crystal	space group	system	functional	remark	result
Nb2VMo	F-43m	(110) surface, 6.7 Å film	PET-OMat-S (machine-learned potential)	-	surface energy 2.23 J/m2
InSeO3F	P21/m	-	SevenNet-0 (machine-learned potential)	-	energy of formation -1.43 eV/atom
Ag4B4TeSSe6	P1	-	r2SCAN	-	onset of strong absorption (10 per μm) 2.670 eV; reflectance at 589 nm 28.81 %; refractive index at 589 nm 3.318; extinction coefficient at 589 nm 0.017; refractive index at 193 nm 2.024; extinction coefficient at 193 nm 1.900
Y4GaAu3	Cm	-	HSE06	doubtful: the cell and its end members may not have kept one structure	energy of mixing from YGa and YAu in the Cmcm structure 20.03 meV/atom
Zn4C4PN7	P1, no. 1	-	PBEsol	-	volume 14.1 Å³/atom
Mg2C (magnesium carbide)	Fm-3m, no. 225	-	DD-r2SCANH	-	calculated widest gap near the Fermi level 1.714 eV; calculated gap between filled and empty levels 1.714 eV
SnGe4S4Te	R3m	(11-20) surface, 5.8 Å film	PET-OMAD-S (machine-learned potential)	-	surface energy 0.46 J/m2
MnFe3Ni intermetallic	I4mm, no. 107	(110)-oriented surface, 3.9-Å-thick slab	PET-OMat-S (machine-learned potential)	-	surface energy 2.25 J/m2